Simulation summary

V3Mo3Al2C4 (P-3m1), constrained to the Ta3Mo3Al2C4 lattice by HISS => density of states within about 0.4 eV of the Fermi level 0.531 states/eV per atom